Simulation summary

[HSE12s+SOC] magnesium platinum palladium silicide MgPtPdSi [Pmmm]: computed bandgap = 0.00 eV
[r2SCAN+D3(BJ)+SOC] zirconium copper germanide ZrCuGe2 [P4/nmm]: computed bandgap = 0.00 eV
[r2SCAN meta-GGA] Ga2Al2Te3SSe2 [P1]: computed bandgap = 1.01 eV
[DFT (PBEsol)] Na4Be4AsP3 [I4mm], at p = 9 GPa: computed bandgap = 1.40 eV